Sn_Ga + H near the interface of amorphous Al2O3 on amorphous InGaZnO4, 2.5 Å deep in a-InGaZnO4, measured from interface 1
functional: TASK
remark: one site in one model; shallow levels aren't counted; includes a wider rearrangement of the stack
energetically favored charge state with the Fermi level at the top of the valence band of amorphous InGaZnO4: 2 e
stable defect charge for the Fermi level at the bottom of the conduction band of amorphous InGaZnO4: 0.00 e

an O vacancy with added H and F near the interface of amorphous SiO2 on amorphous InGaZnO4 (model 2), 1.7 Å into the amorphous SiO2 from interface 1
functional: TASK
remark: one site in one model; shallow levels aren't counted; the defect moves or rebonds away from this site
energetically favored charge state with the Fermi level at the top of the valence band of amorphous InGaZnO4: 2 e
stable defect charge for the Fermi level at the bottom of the conduction band of amorphous InGaZnO4: 0.00 e